Calculated properties

Q: What does optB88-vdW//rev-vdW-DF2 give for CHNH<sub>2</sub>* → CHNH* + H* on the Si-terminated Mo<sub>3</sub>Si(110) surface (remark: not checked against measurements)?
A: The reaction energy (each species adsorbed separately) is 0.41 eV.

Task: estimate the HSE06 on r2SCAN+rVV10 geometries result for polar orthorhombic (space group No. 29, Pca2_1) HfO<sub>2</sub> containing Ta on 12.5% of cation sites and compensating cation-site vacancies on 3.12% of cation sites (σ = 0, Hf<sub>27</sub>Ta<sub>4</sub>O<sub>64</sub> SQS (one configuration), homogeneous P reversal through Pbcm, O anions traversing the metal planes).
Answer: computed band gap (at the transition state) 5.31 eV

Q: What does transition-state theory on rev-vdW-DF2//r2SCAN+rVV10 give for the reaction MoO2Cl2 → MoO2Cl* + Cl* at a full inhibitor layer of butyltrihydroxysilane (bound by Si(nBu)(OH)3 → SiC4H11O3* + ½ H2; 5.6 per nm²), less one molecule per cell, on bare (100) face of TiN (cell footprint 1.78 nm², gas pressure set to 10 Pa) (remark: not checked against measurements; from a constrained structure, not a true saddle; with estimated vibrations)?
A: The log10 of the rate constant of the reaction from the adsorbed state in s⁻¹ (400 °C) is 5.5.

Q: What does DFT (r2SCAN) give for phosphorus substituting for silicon with added hydrogen close to the interface between SiO<sub>2</sub> and Si(001) (3.7 Å on the silicon side of interface no. 1) (remark: one site in one model; not checked against measurements)?
A: The binding energy (positive if bound) relative to a free H atom (Fermi level at mid-gap of Si) is 1.54 eV and the binding energy (positive if bound) relative to a free H atom (Fermi level at the CBM of Si) is 1.92 eV.

Q: What does DFT (r2SCAN) give for V_O + F near the interface of a-HfO<sub>2</sub> on a-InGaZnO<sub>4</sub> (a-InGaZnO<sub>4</sub> side of interface 1, d = 2.4 Å) (remark: one site in one model; includes a wider rearrangement of the stack; not checked against measurements)?
A: The binding energy (positive if bound) relative to a free F atom (charge +1 before and after) is 5.80 eV.

Task: estimate the rev-vdW-DF2 result for Al(C2H5)Br adsorbed on Al-terminated γ-TiAl(110) (remark: this method missed its lab check).
Answer: formation energy (against Al(s), HBr(g), CH4(g) and H2(g)) -1.09 eV

Q: What does RPBE on rescaled r2SCAN geometries give for diffusion of interstitial nitrogen in Ni<sub>3</sub>Si (Pm-3m) (remark: not checked against measurements; reaching this path from the most stable site may cost more)?
A: The migration barrier for diffusion in three dimensions (without zero-point energy) is 1.04 eV and the migration barrier for diffusion in three dimensions (with zero-point energy from r2SCAN) is 1.00 eV.

Task: estimate the transition-state theory on optB88-vdW//r2SCAN+rVV10 result for the reaction O-[C6H12BO2]* + MoCl5 → O-MoCl4* + [C6H12BO2]Cl at a full inhibitor layer of pinacolborane (bound by HBpin + H* → BC6H12O2* + H2; 2.8 per nm²), less one molecule per cell, on amorphous SiO<sub>2</sub> surface bearing 4.1 OH groups per nm² (cell footprint 1.45 nm², gas pressure set to 10 Pa) (remark: not checked against measurements; one patch of a glass that a learned potential made; the slab has a lower form; with estimated vibrations).
Answer: log10 of the rate constant of the reaction from the adsorbed state in s⁻¹ (400 °C) -1.4

Q: What does rev-vdW-DF2 give for SiH<sub>3</sub> adsorbate on NbSi<sub>2</sub>(10-12), Si-terminated?
A: The net Bader charge on the adsorbate is -0.17 e, the work function change on adsorption (one adsorbate per 1.53 nm²) is -0.16 eV and the highest harmonic wavenumber of the adsorbate is 2159 cm-1.

Q: What does HSE06 on r2SCAN+rVV10 geometries give for La-doped, O-deficient tetragonal Hf<sub>0.5</sub>Zr<sub>0.5</sub>O<sub>2</sub> (P42/nmc) with La on 12.5% of cation sites and compensating vacancies on 3.12% of O sites (0 GPa, Hf<sub>14</sub>Zr<sub>14</sub>La<sub>4</sub>O<sub>62</sub> quasirandom supercell, single configuration) (remark: not checked against measurements; the tetragonal cell is distorted, and is tetragonal only on average)?
A: The computed band gap (counting any defect levels) is 5.52 eV.

Task: estimate the r2SCAN molecular dynamics result for the recoil ejection of H from the surface of Si(110), with one H on each top Si atom (kick along the outward normal to the H atom, which has 1 H-Si bond to the surface and is outermost, 1.25 nm² cell at 0 K, one trajectory after a recoil of 3.803 eV).
Answer: rise of the H (at 2.09 fs) 0.53 Å, rise of the H (at 4.69 fs) 1.05 Å, rise of the H (at 8.37 fs) 1.55 Å and rise of the H (at 13.33 fs) 2.02 Å

Task: estimate the binary-encounter-Bethe (BEB) theory on Hartree-Fock orbitals with an ωB97M-V threshold result for gaseous SiCl(OMe)3 (name: chlorotrimethoxysilane) (remark: not checked against measurements).
Answer: total electron-impact ionization cross section at 12 eV 0.221 Å², total electron-impact ionization cross section at 15 eV 1.45 Å², total electron-impact ionization cross section at 20 eV 4.76 Å², total electron-impact ionization cross section at 30 eV 10.6 Å², total electron-impact ionization cross section at 50 eV 16.0 Å² and total electron-impact ionization cross section at 70 eV 17.6 Å²